According to WC, MgScAl6 (space group P4/mmm) (+1% biaxial strain in the (001) plane) has a density of states within about 0.2 eV of the Fermi energy of 0.431 states/eV per atom.